Computed values

At the EAM (force field) level, Fe3Co4PtPd4 [Pmm2] (-2.25% isotropic strain within the (010) plane) shows an energy relative to the unstrained cell of 7.578 meV/atom and a mean in-plane stress, positive in tension of -4.380 GPa.
According to GFN1-xTB (tight binding), ordered Sn0.5Ge0.125Si0.375 [Pmm2] (+2.4% isotropic strain within the (010) plane) has an energy relative to the unstrained cell of 9.123 meV/atom and a mean in-plane stress, positive in tension of 2.168 GPa.
According to DFT-PBE, ordered Sn0.5Ge0.5 [P63mc] (-0.8% axial strain in the [11-20] direction) has an energy relative to the unstrained cell of 0.425 meV/atom and a uniaxial stress, positive in tension of -0.608 GPa.
According to SevenNet-0 (machine-learned potential), TiCoSi [P-62m] (+1% biaxial strain in the (0001) plane) has an energy relative to the unstrained cell of 1.381 meV/atom and a mean in-plane stress, positive in tension of 1.629 GPa.
At the PET-OMat-S (machine-learned potential) level, Al2Rh [P4/mmm] ([100], [001] shear strain component = +6.75%) shows an energy relative to the unstrained cell of 13.59 meV/atom and a shear stress of 3.781 GPa.
According to PET-MAD-S 1.6+D3(BJ) (machine-learned potential), Bi8Te9 [R-3m] (+1.5% axial strain in the [11-20] direction) has an energy relative to the unstrained cell of 0.820 meV/atom and a uniaxial stress, positive in tension of 0.489 GPa.
According to SevenNet-l3i5 (machine-learned potential), ZrTaNb2N4 [Pmm2] (+2.4% isotropic strain within the (001) plane) has an energy relative to the unstrained cell of 19.62 meV/atom and a mean in-plane stress, positive in tension of 11.55 GPa.
At the DFT-PBEsol level, ordered Sn0.75Ge0.25O2 [I-42m] ((001)-plane biaxial strain: +2.4%, cell clamped out of plane) shows an energy relative to the unstrained cell of 19.05 meV/atom and a mean in-plane stress, positive in tension of 11.03 GPa.